Compound & Space group & System & Theory & Remark & Result \\
\hline
Na$_2$CdSnTe$_4$(100) surface & I$\bar{4}$2m & 4.1 Å thin film & DFT-LDA & - & electron affinity 4.29 eV \\
rhombohedral Bi(10$\bar{1}$1) surface & - & 14.8 Å thin film & DFT (PBEsol) & doubtful & density of states within about 0.2 eV of the Fermi level 0.178 states/eV per atom \\
Ti$_2$NbAl$_9$ & C2/m & neutral Ti monovacancy, 36-atom host supercell & DFT (r2SCAN) & - & density of states within about 0.4 eV of the Fermi level 0.337 states/eV per atom \\
Li$_2$TaNbO$_6$ & R3 & - & DFT (PBEsol) & doubtful & mean electron effective mass 3.06 m_e \\
Ge$_2$Sb$_2$Se$_5$ & - & neutral Se monovacancy (next to 3 Ge and 3 Sb) in a sheet, 36-atom host supercell & DFT (r2SCAN) & doubtful & work function 4.30 eV \\
TlAlPAs & P3m1 & - & HSE06+D3(BJ) & - & calculated smallest direct gap 0.493 eV \\
Ta$_2$WS$_6$ & Cm & nanosheet, 1 monolayer & vdW-DF-cx & - & density of states within about 0.2 eV of the Fermi level 0.548 states/eV per atom \\
HfTiN$_2$ & P$\bar{6}$m2 & - & DFT-LDA & without LO-TO splitting & highest zone-center phonon frequency 709 cm-1 \\
orthorhombic NiGe(110) surface & Pnma & 8.7 Å thin film & DFT (PBEsol) & - & mean distance to the nearest neighbour 2.285 Å; distance between the film's outermost nuclei 7.838 Å; shortest distance between two atoms 2.232 Å \\
In$_2$AlAs$_2$Sb(010) surface & Imm2 & 6.4 Å thin film & DFT-LDA & - & surface energy 0.70 J/m2 \\
Sn4SiGe3O16 & Immm & - & rigid-ion Morse (force field) & - & volume 10.5 Å³/atom \\
stannite CZGS & - & neutral Ge vacancy defect (VGe), supercell size: 32 atoms, reference: pure elements & DFT (PBEsol) & - & formation energy 3.32 eV \\
γ''-NbNi$_3$(100) surface & - & 3.6 Å thin film & vdW-DF-C09 & - & work function 4.32 eV \\
Al4PAs3 & Cm & - & PET-OMat-S+D3(BJ) (machine-learned potential) & - & formation energy -0.44 eV/atom \\
AlGaO$_3$ & R$\bar{3}$ & - & DFT (PBE) & - & highest zone-centre vibration of the computed cell 674.2 cm⁻¹; energy of mixing from Al2O3 and Ga2O3 in the R-3 structure 17.46 meV/atom \\
Ga$_3$AsSbP & Cm & - & B3LYP+D3(BJ)-ATM & doubtful: it includes the strain energy of another functional's geometry & energy of mixing from Ga3AsSb2 and Ga3AsP2 in the Cmc21 structure 24.16 meV/atom \\
Hf$_3$CN$_2$(10$\bar{1}$0) surface & P$\bar{3}$m1 & 8.4 Å thin film & DFT (PBE) & - & density of states within about 0.2 eV of the Fermi level 0.352 states/eV per atom \\
WTeS & C2/m & nanosheet, 1 monolayer & HSE06@PBE & - & calculated band gap 1.80 eV \\
TiNbO$_4$(100) surface & I$\bar{4}$m2 & 5.9 Å thin film & DFT (PBE) & doubtful: it includes the strain energy of another functional's geometry & surface energy 0.67 J/m2 \\
delafossite AuAlO$_2$(11$\bar{2}$0) surface & R$\bar{3}$m & 8.7 Å thin film & DFT (PBEsol) & - & mean distance to the nearest neighbour 1.901 Å; distance between the film's outermost nuclei 7.355 Å; shortest distance between two atoms 1.780 Å \\
Li$_4$Mg$_4$AsP$_3$ & P$\bar{4}$3m & - & DFT (PBEsol) & - & bulk modulus 54 GPa \\
bcc Fe(110) surface & - & 11.9 Å thin film & DFT (PBEsol) & - & density of states within about 0.2 eV of the Fermi level 1.058 states/eV per atom; spin polarisation near the Fermi level 24.05 %; largest spin moment on one atom 2.445 μB \\
W$_2$ReO$_9$ & P$\bar{3}$m1 & W-site Ta, Ta doping level: 25% & DFT (PBEsol) & - & lattice constant a 5.386 Å; lattice constant c 6.608 Å; mean distance from the doped site to its 6 nearest neighbours 1.960 Å; change in volume per atom 1.297 % \\
Y2Sc2InN5 & R3m & neutral Sc vacancy (site 1 of 2), 30-atom cell & DFT (r2SCAN) & - & mean outward shift of the defect site's first shell of neighbours 0.176 Å; largest shift of a host atom 0.184 Å \\